## lanthanum phosphide La2P (space group I4/mmm)
MACE-MPA-0 (machine-learned potential) results
shear modulus (Hill average): 34.84 GPa
Young's modulus (Hill average): 88.38 GPa
elastic constant C11: 100.0 GPa
elastic constant C12: 41.56 GPa
elastic constant C13: 42.94 GPa
elastic constant C33: 119.3 GPa

## Sr3In2O5Te (space group P4/mmm)
SevenNet-l3i5 (machine-learned potential) results
shear modulus (Hill average): 26.73 GPa
Young's modulus (Hill average): 71.57 GPa
elastic constant C11: 129.0 GPa
elastic constant C12: 104.1 GPa
elastic constant C13: 40.35 GPa
elastic constant C33: 85.20 GPa

## Ga2BNP2 (space group Cm)
SevenNet-l3i5 (machine-learned potential) results
shear modulus (Hill average): 43.19 GPa
Young's modulus (Hill average): 112.2 GPa
Poisson's ratio (Hill average): 0.299
Vickers hardness (empirical estimate): 6.522 GPa
longitudinal speed of sound in a polycrystal: 5.836 km/s
transverse speed of sound in a polycrystal: 3.125 km/s

## InGa3P2As2 (space group R3m), pressurized to 8 GPa
PET-OMAD-S (machine-learned potential) results
shear modulus (Hill average): 33.88 GPa
Young's modulus (Hill average): 91.48 GPa
elastic constant C11: 152.2 GPa
elastic constant C12: 78.07 GPa
elastic constant C13: 69.10 GPa
elastic constant C33: 178.3 GPa